Compound & Case & Theory & Remark & Result \\
\hline
surface step Ru(hfac)* + O* → Ru* + CF3C(O)2CHC(CF3)O* on Ru(0001) & hfac: hexafluoroacetylacetonate & harmonic transition-state theory on rev-vdW-DF2 & this method missed its lab check on barriers; the saddle is only one stage's, and another may be higher; the barrier may be far too high, as the path may not begin at the reactant's lowest pose; DFT didn't follow the whole path & log10(kf/s⁻¹) at 200 °C, per site at unit coverages -5.0; log10(kf/s⁻¹) at 300 °C, per site at unit coverages -1.9; log10(kf/s⁻¹) at 400 °C, per site at unit coverages 0.2; log10 of the site-normalized backward rate constant in s⁻¹ at unit coverages, 300 °C 7.4 \\
elementary step CH3CH(CH3)NCH2* + * → CH3CH(CH3)NCH* + H* on NiAl(100) with Al termination & - & harmonic transition-state theory on optB88-vdW//rev-vdW-DF2 & the same calculation in rev-vdW-DF2 missed its lab check on barriers & log10(k1/s⁻¹), forward step, T = 200 °C 7.6; log10(k1/s⁻¹), forward step, T = 300 °C 8.6; log10(k1/s⁻¹), forward step, T = 400 °C 9.3; log10 of the site-normalized backward rate constant in s⁻¹ at unit coverages, 300 °C 4.0; log10 of the reaction probability per gas-surface collision at 300 °C 0.0 \\
surface reaction HCHO* → CH2* + O* over η2-CuAl(001) (Al/Cu termination, b < c < a setting) & - & harmonic transition-state theory on r2SCAN+rVV10//rev-vdW-DF2 & the same calculation in rev-vdW-DF2 missed its lab check on barriers & log10(k1/s⁻¹), forward step, T = 200 °C 3.4; log10(k1/s⁻¹), forward step, T = 300 °C 5.1; log10(k1/s⁻¹), forward step, T = 400 °C 6.4; log10 of the site-normalized backward rate constant in s⁻¹ at unit coverages, 300 °C -1.0; log10 of the reaction probability per gas-surface collision at 300 °C 0.0 \\
reaction IrCp(CO)2* → Ir(cyclo[CCHCHCHCH])(CO)2* + H* on Ir(111) precovered with 1.2 (Cp) per nm² & lateral cell area: 1.61 nm² & harmonic transition-state theory on optB88-vdW//rev-vdW-DF2 & the same calculation in rev-vdW-DF2 missed its lab check on clean surfaces' barriers; an adsorbate's ring lies on the surface, and has nearly left its metal; may be too fast, as any rise to the separated fragments isn't counted & log10(k1/s⁻¹), forward step, T = 200 °C 5.3; log10(k1/s⁻¹), forward step, T = 300 °C 6.7; log10(k1/s⁻¹), forward step, T = 400 °C 7.8 \\